First-principles data

- the reaction Mo(CH2CHCH2)4(g) + 12 H2O2(g) → Mo(s) + 12 CO2(g) + 22 H2(g): RPBE//rev-vdW-DF2 (remark: this method missed its lab check, putting depositions too far uphill) electronic reaction energy -33.18 eV, reaction free energy with each gas at 1 bar (200 °C) -49.33 eV, reaction free energy with each gas at 1 bar (300 °C) -51.83 eV, reaction free energy with each gas at 1 bar (400 °C) -54.36 eV
- WCl5(g) + 9/2 SiH3CH3(g) → WSi2(s) + 5/2 SiCl2(g) + 27/4 H2(g) + 9/2 CH3(g): rev-vdW-DF2 (remark: this method missed its lab check, putting depositions too far uphill) electronic reaction energy 8.82 eV, reaction free energy with each gas at 1 bar (200 °C) 2.95 eV, reaction free energy with each gas at 1 bar (300 °C) 1.91 eV, reaction free energy with each gas at 1 bar (400 °C) 0.85 eV